Computed values

SnCu$_3$ (P6$_3$/mmc, hexagonal), tantalum replacing tin, 1 out of 6; DFT (PBEsol); mean density of states in a window of roughly ±0.4 eV centred on E$_F$ 0.324 states/eV per atom
GaInSe$_2$ (Imm2, orthorhombic), two-dimensional (2D) nanosheet, number of layers: 2; r2SCAN+D3(BJ); ionisation energy 5.82 eV
BiIrO$_4$, (001)-oriented slab, around 7 Å in thickness, indices relative to the ordered structure's axes, outermost Bi exchanged for P; hybrid DFT (HSE06); calculated E$_g$ (direct) 0.847 eV
Zr2In (P63/mmc), (11-20) surface, 10.0 Å film; r2SCAN+rVV10+SOC; specific surface energy 1.76 J/m^2
IrFeVTa$_5$ (Pmm2, orthorhombic); r2SCAN+rVV10; V/N 15.9 Å3/atom
V3AlN (Cmcm); DFT (PBEsol); bulk modulus K 190 GPa
ZnCaAs(010) surface (C2/m, monoclinic), film 12.6 angstroms in thickness; hybrid DFT (HSE06); conduction band minimum below the vacuum level 2.59 eV
V$_3$CaO$_8$(110) surface (C2/m, monoclinic), film 14.0 angstroms in thickness; DFT (PBEsol); magnetic moment per atom 0.08 μ_B/atom
Pd$_3$K$_3$Rb$_3$SiC$_5$ (P3, trigonal), pair in the far arrangement; DFT (r2SCAN); defect–defect interaction energy (negative if attractive) -0.532 eV
TlPO$_3$(001) surface (P2$_1$/c, monoclinic), film 18.1 angstroms in thickness; DFT (PBEsol); calculated E$_g$ (direct) 4.127 eV
Cs3MnH5 (I4/mcm), neutral Mn vacancy, 36-atom cell, from the pure elements; r2SCAN+rVV10; E$_{form}$ 5.09 eV
SnLi$_2$F$_6$(001) surface (P4$_2$/mnm, tetragonal), film 9.2 angstroms in thickness; DFT (PBEsol); conduction band minimum below the vacuum level 3.37 eV
AlYSi$_2$(10$\bar{1}$1) surface (P$\bar{3}$m1, trigonal), film 10.1 angstroms in thickness; DFT (r2SCAN); specific surface energy 1.45 J/m^2
HfPt7 (C2/m), neutral N interstitial, 32-atom cell; DFT (r2SCAN); mean density of states in a window of roughly ±0.4 eV centred on E$_F$ 0.816 states/eV per atom
AuCsTe$_2$Se (C2/c, monoclinic), mercury replacing gold, 1 out of 6; AM05; calculated maximum gap around the Fermi energy 0.471 eV; calculated occupied-unoccupied gap 0.000 eV
NiCa$_2$Te$_4$O$_{10}$Cl$_2$ (P$\bar{1}$, triclinic), antimony replacing tellurium (4-fold site), 1 out of 8; DFT (r2SCAN) (remark: doubtful: the cell isn't fully relaxed); calculated maximum gap around the Fermi energy 0.997 eV; calculated occupied-unoccupied gap 0.649 eV